Simulation summary

Task: estimate the GW (G₀W₀@r2SCAN) result for triclinic Y6RuI10 in P-1.
Answer: computed E_LUMO − E_HOMO 1.140 eV

Q: What does r²SCAN give for a platinum-for-palladium substitution in tetragonal SrMgPdSi2 in I-4m2 (1/5 substitution)?
A: The energy of substitution is -0.52 eV.

Q: What does r²SCAN give for orthorhombic IrPtSi4 in Fddd?
A: The cell length a is 8.087 Å, the unit-cell edge length b is 8.090 Å and the c lattice constant is 11.42 Å.

Task: estimate the r²SCAN result for Cu substituting for Ca in CaMnF6 in R-3 (1 in 4).
Answer: largest on-site spin moment 2.563 Bohr magnetons

Q: What does HSE06 give for a (11-20)-oriented trigonal ordered Sr0.5Ca0.5ZnSn surface in P3m1 (4.7 Å thick film)?
A: The electron affinity is 2.71 eV.

Task: estimate the r²SCAN result for a (110)-oriented cubic TiMnIrSn surface in F-43m (6.5 Å thick film) (remark: doubtful).
Answer: largest on-site spin moment 4.306 Bohr magnetons

Q: What does HSE06 give for Co substituting for Si in Hf3Si2 in P4/mbm (1 in 12)?
A: The energy of substitution is 2.69 eV.

Task: estimate the r2SCAN+rVV10 result for neutral manganese on the arsenic site (site 2 of 2) in tetragonal MnHfAs2O8 in I-4m2 (36-atom supercell, elemental reference states) (remark: not the ground state).
Answer: energy of formation -0.48 eV